Simulation summary

compound; space group; system; theory; remark; result; lab value
MgSiP2O8; No. 38; neutral vacancy on the P sublattice (site 2 of 2), 24-atom host supercell, chemical potentials taken from the elemental phases; DFT (r2SCAN); doubtful; defect formation energy 12.99 eV; -
scandium oxide (Sc2O3); No. 167; -; DFT (LDA); doubtful: it includes the strain energy of another functional's geometry; enthalpy of formation -3.93 eV atom⁻¹; Sc2O3 (Ia-3): formation enthalpy -1910.6 kJ/mol
(001)-oriented K2MgH2F2 surface; No. 139; film thickness 6.6 Å; DFT (PBEsol); -; E_surf 0.14 J m⁻²; -
Mo4SeTe7; P3m1; neutral Mo vacancy (site 4 of 4), 36-atom cell; DFT (r2SCAN); doubtful; "total magnetic moment per cell 0.396 Bohr magnetons; max. atomic spin moment m_s 0.051 Bohr magnetons"; -
(11-20)-oriented In2AlP2As surface; No. 156; film thickness 6.2 Å; DFT (LDA); -; conduction band minimum below the vacuum level 4.82 eV; -
(10-10)-oriented NiAs-type SnCu surface; -; film thickness 10.6 Å; PBE+D3(BJ); doubtful: it includes the strain energy of another functional's geometry; E_surf 1.30 J m⁻²; -
TaW2MoS8; No. 25; -; r2SCAN+D3(BJ)-ATM; -; electronic density of states near the Fermi level (within about 0.4 eV) 0.199 states/eV per atom; -
cubic niobium-tin; -; -; DFT (LDA); doubtful; electronic density of states near the Fermi level (within about 0.4 eV) 1.066 states/eV per atom; -
Ca3La3Pb2; No. 166; -; DFT (PBE); -; calculated electronic band gap 0.00 eV; -
Au4In4Sn3Sb; No. 6; -; DFT (r2SCAN); -; enthalpy of formation -0.16 eV atom⁻¹; -
CoNi2Si6; No. 69; -; DFT (r2SCAN); -; electronic density of states near the Fermi level (within about 0.4 eV) 0.133 states/eV per atom; -
(001)-oriented ordered Hf0.5Zr0.5O2 surface; No. 4; film thickness 10.4 Å; DFT (PBEsol); doubtful; calculated electronic band gap 3.06 eV; -
HfSnSe3S; P1; -; MACE-MPA-0 (machine-learned potential); doubtful: it relaxed to a cell whose proportions differ from the given one's by over 8%; "Hill-averaged shear modulus G_H 17.26 GPa; modulus of elasticity (Hill average) 45.11 GPa; frequency of the highest optical mode at Γ in the computed cell 280.7 cm⁻¹; energy of mixing ΔE_mix (reference states: HfSnS4 and HfSnSe4, both in space group Pc) -6.040 meV atom⁻¹; ν_H 0.307; longitudinal sound velocity v_l (polycrystalline) 3.061 km s⁻¹"; -
TiNbRu4Al2; No. 166; neutral vacancy on the Ru sublattice (next to 4 Al, 3 Nb and 1 Ti), calculated in a cell of 32 atoms; DFT (PBE); -; "average outward displacement of the defect's nearest neighbors -0.036 Å; maximum atomic displacement in the host lattice 0.071 Å"; -
(111)-oriented fcc nickel surface; -; film thickness 4.0 Å; DFT (r2SCAN); -; net magnetization 0.79 μ_B/atom; -
gamma-Si3N4; Fd-3m; -; DFT (PBEsol); -; "unit-cell parameter a 7.766 Å; density 3.979 g/cm³; mean NN distance 1.811 Å; mean bond length at the Si site for 4-fold coordination 1.851 Å"; a = 7.738 Å (γ, spinel), density 4.012 g/cm³ (γ (cubic spinel), polycrystal)
CdSnI3Br; No. 8; nanosheet, 1-layer slab; DFT (LDA); -; calculated direct band gap 2.208 eV; -
ordered AsSbSe1.5Te1.5; -; neutral vacancy on the Sb sublattice (next to 3 Se and 2 Te) in a sheet, calculated in a cell of 30 atoms; DFT (PBE); -; "calculated widest DOS gap near the Fermi level E_F 0.692 eV; calculated occupied-unoccupied gap 0.000 eV"; -
HfSnO4; P21/c; (001) surface, 5.3 Å film; DFT (PBEsol); -; calculated electronic band gap 2.47 eV; -
Zn5S3Se2; Cm; I substituting for S (site 2 of 3), 1 in 9; DFT (PBEsol); -; "calculated widest DOS gap near the Fermi level E_F 1.253 eV; calculated occupied-unoccupied gap 0.000 eV"; -
marcasite-type ruthenium diantimonide; -; Fe replacing Ru, 12.5% Fe-doped, under -2.4% (001) epitaxial strain; DFT (PBE); doubtful: the moment doesn't fit the electron count, so bands are partly filled on this k-mesh; "total magnetic moment per cell 0.580 Bohr magnetons; max. atomic spin moment m_s 0.802 Bohr magnetons"; -
Co2Pd; Immm; (100) surface, 6.5 Å film; DFT (PBEsol); -; E_surf 2.32 J m⁻²; -
SnGe2S4O2; P1; -; MACE-MPA-0+D3(BJ) (machine-learned potential); -; "Hill-averaged shear modulus G_H 14.81 GPa; modulus of elasticity (Hill average) 38.29 GPa; frequency of the highest optical mode at Γ in the computed cell 720.6 cm⁻¹; energy of mixing ΔE_mix (reference states: SnGe2O6 and SnGe2S6, both in space group C2) 65.60 meV atom⁻¹; ν_H 0.293; longitudinal sound velocity v_l (polycrystalline) 3.704 km s⁻¹"; -
(11-20)-oriented AlB2-type scandium diboride surface; No. 191; film thickness 6.3 Å; DFT (PBEsol); -; E_surf 3.31 J m⁻²; -